Formula & Case & Functional & Remark & Quadrupole coupling C_Q of ⁷¹Ga [MHz] \\
\hline
a-InGaZnO (In:Ga:Zn = 2:1:3) & Ga atom (bonded to 4 O; 3.77 Å from the defect) at an O vacancy with one H 3.7 Å away (charge +1; as H on metal; the missing O was bonded to 3 In and 2 Zn; the metals nearest to the vacant site are Zn at 2.2 Å, In at 2.2 Å, In at 2.3 Å, In at 2.5 Å and Zn at 2.5 Å) & HSE06 on r2SCAN geometries & such values missed their lab check; a learned potential made the glass & 18.0 \\